DFT results

4H-SiC (P6_3mc), complex of P substituting for Si and a C interstitial (P_Si–C_i), 4H polytype, charge +1, spin 1, on the hexagonal site of Si, about Cs symmetry, nucleus: C with 1 P at 1.82 Å and 3 Si at 1.92 to 1.94 Å, 3.3 Å from the atom with the most spin, mean of 2 alike
functional: DD-PBE0 on HSE06 geometries
¹³C isotropic hyperfine parameter a_iso: 15.9 MHz
b(¹³C) (where A∥ = a + 2b): 1.76 MHz
Voronoi spin population of the atom: 0.032 electrons